Simulation summary

r2SCAN ΔSCF on r2SCAN+rVV10 geometries gives a Cr atom (in C4CrO4; bonded to 4 C, and to 3 Ir of the surface) of reacted Cr(CO)6 (split into C4CrO4 (on Ir), CO2 (with O from the slab, with no bond to the surface) and CO (on Ir)) on (2×2) phase of fcc-site O on Ir(111) at 1/4 ML coverage (areal coverage of 0.98 per square nanometer) (remark: not checked against measurements; other products may be lower; less sure for a transition metal in a compound) a shift in Cr 2p3/2 core ionisation energy (binding energy plus adsorbate-free surface work function) relative to chromium attached to 6 C in Cr(CO)<sub>6</sub> gas of -1.89 eV, an initial-state Cr 2p3/2 binding energy shift (vs. Cr bound to 6 C in gaseous Cr(CO)<sub>6</sub>, work function of the adsorbate-free surface added) of 0.69 eV and a final-state (FS) term of the Cr 2p3/2 CLS (ref. Cr bound to 6 C in Cr(CO)<sub>6</sub> gas, adsorbate-free surface WF added) of -2.58 eV.